Computed values

[DFT (r2SCAN)] PdAuSn6 (C2/m, monoclinic): average volume of palladium atoms by Bader partitioning = 22.4 Å^3, average volume of gold atoms by Bader partitioning = 26.8 Å^3, average volume of tin atoms by Bader partitioning = 27.6 Å^3
[r²SCAN+rVV10] CsGeTaS5 (P-1, triclinic): average volume of cesium atoms by Bader partitioning = 36.3 Å^3, average volume of germanium atoms by Bader partitioning = 12.4 Å^3, average volume of tantalum atoms by Bader partitioning = 12.2 Å^3, average volume of sulfur atoms by Bader partitioning = 29.3 Å^3
[DFT (r2SCAN)] CoNiAs (Pnma, orthorhombic): average volume of cobalt atoms by Bader partitioning = 10.5 Å^3, average volume of nickel atoms by Bader partitioning = 11.0 Å^3, average volume of arsenic atoms by Bader partitioning = 14.4 Å^3
[r²SCAN+U+rVV10] Rb2CuMnI6 (Cm, monoclinic): average volume of rubidium atoms by Bader partitioning = 30.9 Å^3, average volume of copper atoms by Bader partitioning = 15.6 Å^3, average volume of manganese atoms by Bader partitioning = 13.5 Å^3, average volume of iodine atoms by Bader partitioning = 47.6 Å^3
[DFT (r2SCAN)] ScAgAu2 (Pmmn, orthorhombic): average volume of scandium atoms by Bader partitioning = 10.5 Å^3, average volume of silver atoms by Bader partitioning = 17.4 Å^3, average volume of gold atoms by Bader partitioning = 22.1 Å^3
[r²SCAN+rVV10] La5As4Br (I4/m, tetragonal): average volume of lanthanum atoms by Bader partitioning = 23.5 Å^3, average volume of arsenic atoms by Bader partitioning = 35.7 Å^3, average volume of bromine atoms by Bader partitioning = 31.6 Å^3
[DFT (r2SCAN)] La12Ir6Sn (Im-3, cubic): average volume of lanthanum atoms by Bader partitioning = 27.6 Å^3, average volume of iridium atoms by Bader partitioning = 29.4 Å^3, average volume of tin atoms by Bader partitioning = 52.0 Å^3
[DFT (r2SCAN)] La2Pd4Ga3Al (P-4m2, tetragonal): average volume of lanthanum atoms by Bader partitioning = 22.1 Å^3, average volume of palladium atoms by Bader partitioning = 23.3 Å^3, average volume of gallium atoms by Bader partitioning = 16.1 Å^3, average volume of aluminum atoms by Bader partitioning = 10.5 Å^3
[DFT (r2SCAN)] Mg4NiRh3 (R-3m): average volume of magnesium atoms by Bader partitioning = 5.2 Å^3, average volume of nickel atoms by Bader partitioning = 19.6 Å^3, average volume of rhodium atoms by Bader partitioning = 25.2 Å^3
[DFT (r2SCAN)] Sc4C2BiAs (P-6m2): average volume of scandium atoms by Bader partitioning = 10.6 Å^3, average volume of carbon atoms by Bader partitioning = 18.8 Å^3, average volume of bismuth atoms by Bader partitioning = 34.5 Å^3, average volume of arsenic atoms by Bader partitioning = 26.8 Å^3
[DFT (r2SCAN)] Ca5Ta4O15 (P-3m1, trigonal): average volume of calcium atoms by Bader partitioning = 12.7 Å^3, average volume of tantalum atoms by Bader partitioning = 8.9 Å^3, average volume of oxygen atoms by Bader partitioning = 13.8 Å^3
[DFT (r2SCAN)] perovskite ScRhO3: average volume of scandium atoms by Bader partitioning = 8.4 Å^3, average volume of rhodium atoms by Bader partitioning = 11.4 Å^3, average volume of oxygen atoms by Bader partitioning = 10.7 Å^3
[r²SCAN+rVV10] C4H8CuN2O4 (P2_1/c, monoclinic): average volume of nitrogen atoms by Bader partitioning = 12.1 Å^3, average volume of hydrogen atoms by Bader partitioning = 4.1 Å^3, average volume of copper atoms by Bader partitioning = 10.6 Å^3, average volume of carbon atoms by Bader partitioning = 6.1 Å^3, average volume of oxygen atoms by Bader partitioning = 15.1 Å^3
[r²SCAN+rVV10] C11H14N4O9 (P2_1, monoclinic): average volume of carbon atoms by Bader partitioning = 8.6 Å^3, average volume of hydrogen atoms by Bader partitioning = 5.0 Å^3, average volume of oxygen atoms by Bader partitioning = 15.8 Å^3, average volume of nitrogen atoms by Bader partitioning = 8.3 Å^3
[DFT (r2SCAN)] Y2CrZnAs2O2 (P-4m2, tetragonal): average volume of yttrium atoms by Bader partitioning = 13.9 Å^3, average volume of chromium atoms by Bader partitioning = 13.2 Å^3, average volume of zinc atoms by Bader partitioning = 14.1 Å^3, average volume of arsenic atoms by Bader partitioning = 28.4 Å^3, average volume of oxygen atoms by Bader partitioning = 13.1 Å^3
[DFT (r2SCAN)] GdPd2Ga (Pnma, orthorhombic): average volume of gadolinium atoms by Bader partitioning = 17.4 Å^3, average volume of palladium atoms by Bader partitioning = 21.0 Å^3, average volume of gallium atoms by Bader partitioning = 14.6 Å^3
[r²SCAN+U] Sr2NiRuO6 (P4/mnc, tetragonal): average volume of strontium atoms by Bader partitioning = 15.6 Å^3, average volume of nickel atoms by Bader partitioning = 8.1 Å^3, average volume of ruthenium atoms by Bader partitioning = 9.0 Å^3, average volume of oxygen atoms by Bader partitioning = 12.0 Å^3
[DFT (r2SCAN)] FeRhSb6 (C2/m, monoclinic): average volume of iron atoms by Bader partitioning = 13.7 Å^3, average volume of rhodium atoms by Bader partitioning = 19.8 Å^3, average volume of antimony atoms by Bader partitioning = 27.2 Å^3
[DFT (r2SCAN)] YZnGa (P-6m2, hexagonal): average volume of yttrium atoms by Bader partitioning = 16.4 Å^3, average volume of zinc atoms by Bader partitioning = 20.5 Å^3, average volume of gallium atoms by Bader partitioning = 23.3 Å^3
[DFT (r2SCAN)] Nb3VMo8 (Immm, orthorhombic): average volume of niobium atoms by Bader partitioning = 14.7 Å^3, average volume of vanadium atoms by Bader partitioning = 11.4 Å^3, average volume of molybdenum atoms by Bader partitioning = 17.0 Å^3
[DFT (r2SCAN)] Tl3AgCr4O14 (C2/c): average volume of thallium atoms by Bader partitioning = 27.4 Å^3, average volume of silver atoms by Bader partitioning = 17.4 Å^3, average volume of chromium atoms by Bader partitioning = 7.2 Å^3, average volume of oxygen atoms by Bader partitioning = 15.6 Å^3
[DFT (r2SCAN)] VFeAs2 (Pmc2_1, orthorhombic): average volume of vanadium atoms by Bader partitioning = 10.3 Å^3, average volume of iron atoms by Bader partitioning = 11.3 Å^3, average volume of arsenic atoms by Bader partitioning = 20.2 Å^3
[DFT (r2SCAN)] Y3PdAu2 (P4/mmm, tetragonal): average volume of yttrium atoms by Bader partitioning = 15.6 Å^3, average volume of palladium atoms by Bader partitioning = 28.0 Å^3, average volume of gold atoms by Bader partitioning = 30.1 Å^3
[DFT (r2SCAN)] NiPd7Pt4 (P-3m1, trigonal): average volume of nickel atoms by Bader partitioning = 11.2 Å^3, average volume of palladium atoms by Bader partitioning = 14.5 Å^3, average volume of platinum atoms by Bader partitioning = 16.1 Å^3